[HSE06] AgCaF8Li2 (C2/m, no. 12): computed direct gap Eg^dir = 2.19 eV
[HSE06] BaCaSi (P4/nmm, no. 129): computed direct gap Eg^dir = 0.46 eV, computed Eg^SOC = 0.43 eV, computed direct gap Eg,dir with spin-orbit coupling included = 0.43 eV
[HSE06] Br4NaTl (Cmcm, no. 63): computed direct gap Eg^dir = 2.65 eV, computed Eg^SOC = 2.54 eV, computed direct gap Eg,dir with spin-orbit coupling included = 2.54 eV
[HSE06] CsMo2O13P3 (P2/c, no. 13): computed direct gap Eg^dir = 3.16 eV
[HSE06] C9H8ClN9O6 (P-1): computed direct gap Eg^dir = 2.54 eV, computed Eg^SOC = 2.54 eV
[HSE06] Ra2YV3O8 (Cmmm): computed direct gap Eg^dir = 1.18 eV, computed Eg^SOC = 1.18 eV
[HSE06] Sr2CaBiO6 (P21/c): computed direct gap Eg^dir = 0.19 eV
[HSE06] Bi2Fe4O9 (Pbam, no. 55): computed direct gap Eg^dir = 3.59 eV, computed Eg^SOC = 3.54 eV [measured: optical gap = 2.13 eV (mullite-type, powder, direct transition, calcined above 873 K, diffuse reflectance); Bi2Fe4O9 (Pbam): smallest direct gap = 2.8 eV (film, optical)]